Simulation summary

calcium nickel copper arsenide Ca$_{6}$NiCu$_{5}$As$_{6}$ (P-62m), (30-34) surface | DFT (r2SCAN) | r2SCAN-calculated energy of nondissociative adsorption of CH$_{4}$ -0.20 eV
lithium zinc fluoride Li$_{2}$ZnF$_{4}$ (P4$_{1}$22) | DFT (r2SCAN) | net magnetic moment μ 0.00 Bohr magnetons per atom
Cu(BF$_{4}$)F$_{2}$ (P2$_{1}$/c), (100) surface | r²SCAN+rVV10 | EA (semi-local DFT) 10.00 eV | ionization potential (semilocal DFT) 11.16 eV
magnesium cobalt aluminum oxide MgCoAlO$_{4}$ (P4$_{1}$22), (210) surface, NSP calculation | DFT (r2SCAN) | specific surface energy 1.91 J m-2
Pt-Ga-Al compound Pt$_{2}$Ga$_{2}$Al (P-3m1) | DFT (r2SCAN) | net magnetic moment μ 0.00 Bohr magnetons per atom
Cu3Sn (P63/mmc), (10-10) surface | RPBE | energy of oxygen adsorption with the revised Perdew–Burke–Ernzerhof (RPBE) functional 1.14 eV | RPBE adsorption energy of OOH 3.63 eV | O adsorption energy minus OOH adsorption energy (RPBE) -2.49 eV
ordered CdTe$_{0.5}$Se$_{0.5}$ (I-42d) | HSE06 with spin-orbit coupling | minimum direct gap minus fundamental gap from HSE06 with spin-orbit coupling 0.00 eV | HSE06 energy gap without minus with spin-orbit interaction 0.21 eV
alpha-VO(SO$_{4}$) (P4/n) | r²SCAN+U+rVV10 | largest atom-resolved magnetic moment 0.73 μ_B | saturation magnetic polarisation J$_{s}$ 0.16 T | FM stabilisation energy against the most favourable competing order 1 meV per magnetic atom
PdAs2 (Pa-3), (100) surface | DFT (r2SCAN) (remark: on (100), S next to Pd, H to As) | r2SCAN E$_{act}$ for H$_{2}$S_ads dissociation 0.32 eV | E$_{TS}$ for H$_{2}$S dissociation in r2SCAN -0.08 eV | r2SCAN dissociative adsorption energy of H$_{2}$S (adjacent fragments) -0.22 eV
rubidium mercury hydride Rb$_{2}$HgH$_{4}$ (Pnma), (111) surface | DFT (r2SCAN) | specific surface energy 0.25 J m-2
manganese chromium oxide MnCr$_{2}$O$_{6}$ (P4$_{2}$/mnm) | DFT (r2SCAN) | shear modulus μ 122 GPa | modulus of elasticity 316 GPa
Bi$_{2}$In$_{3}$O$_{4}$F$_{7}$ (P2/c) | r²SCAN+rVV10 | V/N 12.8 Å3/atom
Bi$_{2}$O$_{2}$(C$_{4}$O$_{4}$) (C2/m) | r²SCAN+rVV10 | heat of formation -0.90 eV/atom
CsGaTeSe (C2/c) | DFT (r2SCAN) | net magnetic moment μ 0.00 Bohr magnetons per atom
NbSe$_{2}$I$_{2}$ (C2/m) | r²SCAN+rVV10 | net magnetic moment μ 0.00 Bohr magnetons per atom
titanium aluminum nitride Ti$_{5}$Al$_{3}$N$_{3}$ (P3m1) | r²SCAN+rVV10 | calculated band gap 0.00 eV
Ag$_{2}$SiTe$_{3}$ (Cc) | hybrid DFT (HSE06) | net magnetic moment μ 0.00 Bohr magnetons per atom
karrooite (MgTi$_{2}$O$_{5}$) (Cmcm) | DFT-PBEsol | net magnetic moment μ 0.00 Bohr magnetons per atom
beryllium aluminum tantalum oxide BeAl$_{7}$Ta$_{16}$O$_{48}$ (Cmmm) | r²SCANh | heat of formation -3.07 eV/atom
Hf (I-43d) | DFT (r2SCAN) | calculated density 13.22 g/cc | energy relative to competing phases 113 meV atom⁻¹ | cohesive energy (E$_{coh}$) 6.25 eV/atom | DOS(E$_{F}$) 1.44 per eV per atom [lab value: Hf (P63/mmc): density 13.09 g/cm³ (at STP); Hf (α, A3, P63/mmc): cohesive energy 148 kcal/mol, or 6.418 eV per atom (heat of sublimation at 298 K)]
iron zinc antimonide Fe$_{5}$Zn$_{3}$Sb (I4/m) | a learned potential, on slabs that it relaxed and DFT didn't | area-weighted surface energy of the Wulff shape (MLIP-relaxed slabs, no DFT relaxation) 0.96 J m-2 | Wulff area fraction of the main facet family from slabs relaxed with a machine-learning potential but not with DFT 68 % | flatness of the Wulff construction from slabs optimized with a machine-learned interatomic potential and not with DFT 1 | Wulff shape elongation (MLIP-relaxed slabs, no DFT relaxation) 1.63 | Wulff shape sphericity (MLIP-relaxed slabs, no DFT relaxation) 0.86
indium aluminum arsenide InAl$_{2}$As$_{3}$ (Cc) | r²SCAN+rVV10 | heat of formation -0.52 eV/atom
scandium tungsten carbide ScWC$_{2}$ (Fd-3m), (100) surface | BEEF-vdW, on RPBE's structures | energy of adsorption E$_{ad}$ of hydrogen at the BEEF-vdW level -0.41 eV
ordered BeSn$_{0.5}$Si$_{0.5}$As$_{2}$ (Pc), (110) surface | DFT (r2SCAN) (remark: may be polar) | specific surface energy 0.78 J m-2